Calculated properties

Task: estimate the HSE06 result for BaAg₂SiSe₂Te₂ (space group C2).
Answer: calculated band gap 1.22 eV

Q: What does PBEsol give for Hf₃Ru₂Ni(110) surface (space group P4/mmm) (4.5 Å film)?
A: The vacuum work function is 4.05 eV.

Task: estimate the PBEsol result for CaSbO₄(110) surface (space group P-1) (11.4 Å film).
Answer: ionization potential 6.17 eV

Task: estimate the HISS result for Pt₅Zn₂Al(100) surface (space group Pbam) (13.5 Å film) (remark: doubtful: it includes the strain energy of another functional's geometry).
Answer: specific surface energy 2.00 J/m^2